Simulation summary

At the r2SCAN meta-GGA level, an α-PbO2(0 1 0) slab (8.9 Å film) shows an electron affinity χ of 7.03 eV.

At the DFT-LDA level, an ordered Ga0.4Al0.6P0.2As0.8(0 1 0) slab in Imm2 (8.0 Å film) shows an electron affinity χ of 4.23 eV.

According to r2SCAN meta-GGA, the (101) surface of rutile MgF2 in P42/mnm (12.8 Å film) has an electron affinity χ of 1.71 eV.

According to r²SCAN+rVV10, a TlSe-type In0.5Ga0.5Te(1 0 0) slab (8.3 Å film) has an electron affinity χ of 4.74 eV.

At the mTASK level, a CuAlSeTe(0 1 0) slab in Cc (8.2 Å film) shows an electron affinity χ of 2.88 eV.

At the HSE06 hybrid DFT level, a GaPbIO6(11-20) slab in P312 (7.8 Å film) shows an electron affinity χ of 4.45 eV.

According to r2SCAN meta-GGA, a CsTl4I5(0 1 0) slab in Immm (10.6 Å film) has an electron affinity χ of 2.37 eV.

At the HSE06 hybrid DFT level, the (010) surface of CaMnF6 in C2/m (14.3 Å film) shows an electron affinity χ of 5.76 eV.

At the LAK level, a sheet of MgS2C2O6F6 in R-3 (2 layers) shows an electron affinity χ of 0.89 eV.

At the r2SCAN meta-GGA level, an YTaN2O(0 0 1) slab in Pnma (11.0 Å film) shows an electron affinity χ of 2.91 eV.

At the DFT (PBEsol) level, a Rb2PdN2O4Cl2(1 0 0) slab in Cmce (7.6 Å film) shows an electron affinity χ of 3.26 eV.

At the r2SCAN meta-GGA level, a slab cut parallel to the (100) plane of Pb4CdTe5 (about 8 Å thick ({322} on the underlying cubic axes), with Se for the outermost Te) shows an electron affinity χ of 3.98 eV.

At the HSE06 hybrid DFT level, an ordered Cd0.5Zn0.5S(1 1 0) slab in Pna21 (10.3 Å film) shows an electron affinity χ of 3.84 eV.

According to HSE12, a double perovskite La2FeCoO6(11-20) slab in R-3 (5.4 Å film) has an electron affinity χ of 3.38 eV.

At the DFT (PBEsol) level, an YS2(0 0 1) slab in P21/c (7.7 Å film) shows an electron affinity χ of 4.29 eV.

At the r2SCAN meta-GGA level, a Sr2YSbO6(11-20) slab in R-3 (5.9 Å film) shows an electron affinity χ of 2.71 eV.